1. tetragonal CaYRhAg [#99]: r2SCAN mean Bader basin volume (Ca) 14.3 Å³, mean Bader basin volume (Y) 15.5 Å³, mean Bader basin volume (Rh) 28.9 Å³, mean Bader basin volume (Ag) 30.1 Å³
2. Sc4ZrIn [Pmmm]: r2SCAN mean Bader basin volume (Sc) 16.3 Å³, mean Bader basin volume (Zr) 39.5 Å³, mean Bader basin volume (In) 37.0 Å³
3. triclinic NaTbSi2O6 [#2]: r2SCAN mean Bader basin volume (Na) 8.9 Å³, mean Bader basin volume (Tb) 14.4 Å³, mean Bader basin volume (Si) 2.8 Å³, mean Bader basin volume (O) 17.7 Å³
4. triclinic C20H10F8O4 [#2]: r2SCAN+rVV10 mean Bader basin volume (C) 8.9 Å³, mean Bader basin volume (H) 5.6 Å³, mean Bader basin volume (O) 15.4 Å³, mean Bader basin volume (F) 15.6 Å³
5. monoclinic SrAgF5 [#15]: r2SCAN mean Bader basin volume (Ag) 12.5 Å³, mean Bader basin volume (Sr) 17.2 Å³, mean Bader basin volume (F) 17.1 Å³
6. orthorhombic Ba3Mg4Zn4 [#71]: r2SCAN mean Bader basin volume (Ba) 30.7 Å³, mean Bader basin volume (Mg) 13.4 Å³, mean Bader basin volume (Zn) 41.5 Å³
7. triclinic MnFe3V2(PO4)6 [#1]: r2SCAN+U mean Bader basin volume (Mn) 7.8 Å³, mean Bader basin volume (Fe) 7.6 Å³, mean Bader basin volume (V) 9.0 Å³, mean Bader basin volume (P) 2.8 Å³, mean Bader basin volume (O) 14.9 Å³
8. monoclinic Y4Ag2In5 [#10]: r2SCAN mean Bader basin volume (Y) 17.5 Å³, mean Bader basin volume (Ag) 25.7 Å³, mean Bader basin volume (In) 30.7 Å³
9. orthorhombic Mn5Rh6Ga [#71]: r2SCAN mean Bader basin volume (Mn) 10.4 Å³, mean Bader basin volume (Rh) 17.3 Å³, mean Bader basin volume (Ga) 11.3 Å³
10. rhombohedral Ag6OsF12 [#148]: r2SCAN mean Bader basin volume (Ag) 19.5 Å³, mean Bader basin volume (Os) 10.8 Å³, mean Bader basin volume (F) 14.0 Å³
11. Y2CoSi [P21/m]: r2SCAN mean Bader basin volume (Y) 17.0 Å³, mean Bader basin volume (Co) 24.0 Å³, mean Bader basin volume (Si) 28.1 Å³
12. ScHfNi2Sb2 [I-42d]: r2SCAN mean Bader basin volume (Sc) 11.4 Å³, mean Bader basin volume (Hf) 14.9 Å³, mean Bader basin volume (Ni) 15.9 Å³, mean Bader basin volume (Sb) 27.0 Å³